adlayer of tmeda on Si-terminated CoSi2(111), 1.12 nm² cell, tmeda: tetramethylethylenediamine; rev-vdW-DF2; eΦ at an adsorbate coverage of 0.9 per nm² 3.22 eV; average QTAIM (Bader) charge per adsorbate at 0.9 nm⁻² 0.00 e; eΦ at an adsorbate coverage of 1.8 per nm² 3.13 eV; average QTAIM (Bader) charge per adsorbate at 1.8 nm⁻² -0.04 e; eΦ at an adsorbate coverage of 2.7 per nm² 2.53 eV; average QTAIM (Bader) charge per adsorbate at 2.7 nm⁻² -0.05 e
an adlayer of acac on Sc/Si-terminated ScSi(010) (axes c < a < b), 1.6 nm² cell, acac: acetylacetonate; rev-vdW-DF2; eΦ at an adsorbate coverage of 0.6 per nm² 3.10 eV; average QTAIM (Bader) charge per adsorbate at 0.6 nm⁻² -1.31 e; eΦ at an adsorbate coverage of 2.5 per nm² 2.79 eV; average QTAIM (Bader) charge per adsorbate at 2.5 nm⁻² -0.93 e; eΦ at an adsorbate coverage of 3.1 per nm² 2.60 eV; average QTAIM (Bader) charge per adsorbate at 3.1 nm⁻² -0.86 e
initially bare Al(111), after adsorbing 1.2 H per nm², 0.83 nm² cell; r2SCAN+rVV10 (remark: this method missed its lab check on level shifts); electronic work function 4.15 eV; work function change relative to the unmodified surface -0.04 eV
CH3C on Si-terminated t-MoSi2(112), supercell area of 1.24 nm²; rev-vdW-DF2 (remark: the surface itself rearranges); eΦ at an adsorbate coverage of 4.8 per nm² 3.86 eV; average QTAIM (Bader) charge per adsorbate at 4.8 nm⁻² -1.69 e; eΦ at an adsorbate coverage of 5.6 per nm² 3.90 eV; average QTAIM (Bader) charge per adsorbate at 5.6 nm⁻² -1.70 e; eΦ at an adsorbate coverage of 6.5 per nm² 3.93 eV; average QTAIM (Bader) charge per adsorbate at 6.5 nm⁻² -1.72 e
single Ca atom on free-standing graphene with an N-doped divacancy (4 rim C atoms replaced by N), adsorption site, 70-atom periodic sheet; r2SCAN+rVV10; electron work function at the surface on the atom's side 3.37 eV
initially bare TiN(100), after adsorbing 8.4 F per nm², 0.71 nm² cell; rev-vdW-DF2//r2SCAN+rVV10; electronic work function 6.70 eV; work function change relative to the unmodified surface 3.51 eV
Al3Sc (Pm-3m, no. 221), unsupported (110) film with a thickness of 0.72 nm, made, 5 atomic layers thick, Al-terminated top and bottom, top side covered with 4.2 ordered N adatoms per nm²; RPBE on rescaled r2SCAN geometries (remark: this method missed its lab check on elements' work functions); (Φ_top + Φ_bottom)/2 4.10 eV
bare Cu(111) following fluorine adsorption, 6.1 × 10¹⁴ cm⁻² F added, 0.66 nm² supercell; r2SCAN+rVV10 (remark: this method missed its lab check on level shifts); electronic work function 5.89 eV; work function change relative to the unmodified surface 0.94 eV